ε-iron monosilicide(001), 4.4 Å film by DFT-PBEsol → mean nearest-neighbor separation 2.292 angstrom, extent of the slab's atomic coordinates along the surface normal 2.926 angstrom, shortest nearest-neighbor distance 2.253 angstrom